First-principles data

SmNi2Sn2 (space group P4/nmm), (100) surface, no spin by DFT (r2SCAN) → surface formation energy 1.19 J/m^2
B2 yttrium antimonide (100) by r²SCAN+rVV10 (remark: perhaps lowered by a distortion) → surface formation energy 0.68 J/m^2
Rh6AuIn5 (100) (space group Cmmm, #65) by DFT (r2SCAN) → surface formation energy 1.42 J/m^2
WMoC2 (space group P-6m2), (10-12) surface by DFT (r2SCAN) → surface formation energy 3.77 J/m^2
Ru3Os (0001) (space group P6_3/mmc, #194) by DFT (r2SCAN) → surface formation energy 2.91 J/m^2
Ba3Pb2MgO8 (space group Pm), (010) surface by DFT (r2SCAN) → surface formation energy 0.77 J/m^2
KGe2N3 (010) (space group Cmc2_1, #36) by r²SCAN+rVV10 → surface formation energy 1.34 J/m^2
La3NS3 (001) (space group Pnma, #62) by r²SCAN+D4 → surface formation energy 0.63 J/m^2
W5Pt3 (111) (space group Cmmm, #65) by DFT (r2SCAN) → surface formation energy 3.10 J/m^2
BaZnPF (201) (space group P4/nmm, #129) by DFT (r2SCAN) → surface formation energy 0.66 J/m^2
Ta8Ru (11-20) (space group R-3, #148) by r²SCAN+rVV10 → surface formation energy 3.27 J/m^2
Be15NiO16 (space group P1), (111) surface by DFT (r2SCAN) → surface formation energy 1.38 J/m^2
CdGaSnSb3 (space group Imm2), (015) surface by r²SCAN+rVV10 → surface formation energy 0.55 J/m^2
Mo4O11 (space group P21/c), (001) surface by DFT (r2SCAN) → surface formation energy 0.63 J/m^2
Os3PtAl4 (103) (space group P4/mmm, #123) by DFT (r2SCAN) → surface formation energy 2.43 J/m^2
Sr2NiNbO6 (100) (space group I4/m, #87) by DFT (r2SCAN) → surface formation energy 1.29 J/m^2